Simulation summary

A surface Ta atom (bonded to 5 N, and to N of the adsorbate; 0.6 Å below the adsorbate-free surface's top heavy atom; one of 2 alike) beside intact adsorbed SiH2(NEt2)2 on distorted form of the adsorbate-free c-TaN(100) surface (adsorbed at an areal density of 0.65/nm²) was studied in PBEsol ΔSCF on r2SCAN+rVV10 geometries (remark: its lab check passed, but had no case like this; the thin slab distorts; the surface is metastable, as it has a lower form; the slab is probably too thin, so it may be 0.4 eV off), where its Ta 4f7/2 BE shift from the substrate signal equals -0.22 eV.